Calculated properties

Formula; Space group; Theory; Result
KLaTi₂O₆; C2/c; DFT (r2SCAN); "potassium 3p occupation number per atom 6.0; occupied K 3p band center relative to the valence band maximum -11.02 eV; lanthanum 5d occupation number per atom 1.1; occupied La 5d band center relative to the valence band maximum -1.91 eV; lanthanum 4f occupation number per atom 0.2; occupied La 4f band center relative to the valence band maximum -0.96 eV"
Sc₁₁Ir₄Sn₉; Cmmm; DFT (r2SCAN); "shortest Sc–Ir bond length 2.65 Å; shortest Ir–Sn bond length 2.84 Å; shortest Sc–Sn bond length 3.00 Å"
barium orthothiophosphate; P2₁/c; r²SCAN+rVV10 shifted to the HSE06 gap; "photon energy hν at the 1 per micron onset of direct absorption 3.76 eV; computed energy difference ΔE (absorption onset minus band gap) 0.54 eV; photon energy hν at the 10 per micron onset of direct absorption 4.29 eV; direct optical absorption coefficient α at λ = 589 nm 0.00 per μm; ideal solar cell efficiency for a 0.5 μm thick absorber with direct absorption only 0.5 %"
Sr₃Zn₂In₉; Immm; DFT (r2SCAN); "colour parameter L* 85; a* value 0.00; CIE b* -2; CIELAB chroma C* 2"
LaVON; P4/nmm; DFT (r2SCAN); "ε_2^inter(3 eV) 3.3; ε_2^inter(5 eV) 3.8"
La₃Y₂Rh₂; C2/m; DFT (r2SCAN); "Bader partial charge averaged over La sites 0.80 e; Bader partial charge averaged over Y sites 1.08 e; Bader partial charge averaged over Rh sites -2.28 e"
Rb5InS4; P21/m; r²SCAN+rVV10; "shortest In–S bond length 2.49 Å; shortest Rb–S bond length 3.12 Å"
Cs₄BrCl₃; Pm3̄m; r²SCAN+rVV10; "B/G 2.55; v_l 2.61 km/s; shear wave velocity 1.32 km/s; average sound speed v_avg 1.48 km/s; Debye temperature 126 K; minimum phonon thermal conductivity 0.24 W/(m·K)"